{"formula": "clean Ni(111)", "case": "ordered monolayer of the thiol C11H25NS (R-SH → RS* + ½ H2, R = 11-aminoundecyl), 4.81 molecules per nm², 1 per cell", "xc": "optB88-vdW on rev-vdW-DF2 geometries", "remark": "not checked against measurements; noisy by about 0.05 eV", "work function of the uncoated surface [eV]": 5.39}
{"formula": "adsorbed MoF6 on a bare monoclinic HfO2 (001) surface", "case": "coverage 0.95 per nm², intact", "xc": "RPA@PBEsol//r2SCAN+rVV10", "remark": "not checked against measurements; partly dissociated, with a bond stretched by over 18%; the surface is metastable, as it has a lower form; at best metastable, as a reacted form is lower in r2SCAN+rVV10; a bond of the surface opens", "adsorption energy (negative if bound) [eV]": -2.89}
{"formula": "clean Cu(111)", "case": "C atom (in CH2; bonded to 2 H, and to 3 Cu of the surface) of the adsorbed product of the step Me* → CH2* + H* (earlier: Me is adsorbed alone), coverage 1.14 per nm²", "xc": "r2SCAN ΔSCF on r2SCAN+rVV10 geometries", "remark": "not checked against measurements; the product may have lower forms", "core-level C 1s binding-energy shift (relative to C bonded to 4 H in gaseous CH4, after adding the adsorbate-free surface's work function) [eV]": -3.43, "initial-state part of the C 1s shift (relative to C bonded to 4 H in gaseous CH4, after adding the adsorbate-free surface's work function) [eV]": 1.68, "final-state (screening) part of the C 1s shift (relative to C bonded to 4 H in gaseous CH4, after adding the adsorbate-free surface's work function) [eV]": -5.11}
{"formula": "a-GaZnO (Ga:Zn = 5:1)", "case": "O atom (neighbours Ga at 1.83 Å (which has 4 O), Ga at 1.85 Å (3 O), Ga at 1.90 Å (5 O); 3.36 Å from the defect) at an O vacancy holding one H (charge 0; as H on metal; the missing O was bonded to 3 Ga; nearest metals Ga at 1.6 Å, Ga at 1.7 Å, Ga at 2.3 Å, Ga at 3.3 Å and Ga at 3.4 Å)", "xc": "LAK on r2SCAN geometries", "remark": "not checked against measurements; a learned potential made the glass; this form is never the stable one in HSE06", "isotropic ¹⁷O hyperfine coupling [MHz]": -66.0, "principal ¹⁷O hyperfine value (smallest in size) [MHz]": -55.0, "principal ¹⁷O hyperfine value (middle in size) [MHz]": -55.2, "principal ¹⁷O hyperfine value (largest in size) [MHz]": -87.8}
{"formula": "Ge_In near the a-HfO2/a-In3GaZn2O8 interface", "case": "0.7 Å into the amorphous In3GaZn2O8 from interface 2, at a site bonded to 6 O", "xc": "HSE06", "remark": "one site in one model; one charge is only metastable; this method missed its lab check", "transition level above valence band of amorphous HfO2 (+1/-1) [eV]": 3.27, "transition level below conduction band of amorphous HfO2 (+1/-1) [eV]": 2.29}
{"formula": "InGaZnO4 in non-crystalline form", "case": "reaction Zn-O + H2 → Zn-H + H-O of one molecule with one Zn-O bond, at one 2.06 Å bond picked as typical, with the attacked Zn bonded to 5 O, and the leaving O to 2 Zn and 2 In at angles of 84°, 115° and 138° to the bond, with the molecule beside it, before it reacts", "xc": "r2SCAN+rVV10", "remark": "a learned potential made the glass", "distance from the attacked Zn to the leaving O [Å]": 2.08, "distance from the attacked Zn to the molecule's attacking H [Å]": 4.14, "distance from the molecule's attacking H to the transferred H [Å]": 0.76, "distance from the leaving O to the transferred H [Å]": 3.81}
{"formula": "aqueous-phase B–O hydrolysis of the borosilicate glass model B(OH)2–OSi(OH)3 with H3O⁺ as the acid", "case": "4 further explicit waters, etchant at 1 mol/L, associative path", "xc": "ωB97M-V/SMD//B3LYP-D4", "remark": "this method missed its lab check; probably too high, as the hydronium must stay beside the bond", "gas-phase electronic part of the Gibbs energy barrier at 25 °C [kJ/mol]": -19.2, "continuum solvation part of the Gibbs energy barrier at 25 °C [kJ/mol]": 13.2, "zero-point part of the Gibbs energy barrier at 25 °C [kJ/mol]": 8.4, "thermal enthalpy part of the Gibbs energy barrier at 25 °C [kJ/mol]": -5.5, "entropic (-TΔS) part of the Gibbs energy barrier at 25 °C [kJ/mol]": 66.5}
{"formula": "F⁻-assisted Ge–Si bond oxidation by H2O2 in water for the GeH(SiH3)(OH)-SiH3 cluster model of SiGe", "case": "3 further explicit waters, etchant at 1 mol/L, its parts already together, multistep oxidation", "xc": "r2SCAN-D4/SMD//B3LYP-D4", "remark": "this method missed its lab check; the change with temperature is unreliable; ωB97M-V's barriers for Ge and SiGe are far above those from measured etch rates", "log10 of the Eyring rate per bond in s⁻¹ (80 °C, 1 mol/L of preassociated etchant)": 2.6}
{"formula": "sapphire (Al2O3)", "case": "Y_Al-Zr_Al complex, charge +1, atom: O with 2 Al at 1.87 to 1.88 Å, 1 Zr at 2.12 Å and 1 Y at 2.35 Å, 2.1 Å from the defect", "xc": "r2SCAN ΔSCF", "remark": "such values missed their lab check", "core-level O 1s binding-energy shift (relative to the perfect crystal) [eV]": 0.07, "initial-state part of the O 1s shift (relative to the perfect crystal) [eV]": 0.44, "final-state (screening) part of the O 1s shift (relative to the perfect crystal) [eV]": -0.37}
{"formula": "slab model of the monoclinic ZrO2 (111) surface (P21/c, free-standing, 6 cation layers)", "case": "bare, doped with 2 Al for Zr and 1 O vacancy per 49 Å² cell, dopants in the middle layers", "xc": "one-shot HSE06 on r2SCAN+rVV10 orbitals and geometries", "remark": "not checked against measurements", "solution energy (taking up corundum and giving off monoclinic ZrO2) [eV per Al]": 1.483}
{"formula": "Si2H6 adsorbed on Si-terminated MnP-type RhSi(011) (axes b < a < c) precovered with 12.6 Si per nm²", "case": "1.58 nm² cell", "xc": "rev-vdW-DF2", "remark": "this method missed its lab check on clean surfaces; the search may have missed a lower arrangement of the layer", "adsorption energy (negative if bound) [eV]": -0.44}
{"formula": "a-GaZnO (Ga:Zn = 2:1)", "case": "O atom (bonded to 2 Ga and 1 Zn at 1.83 to 1.98 Å), defect-free, quenched sample 4", "xc": "r2SCAN with semicore states", "remark": "such values missed their lab check; a learned potential made the glass", "quadrupole coupling C_Q of ¹⁷O [MHz]": 4.92}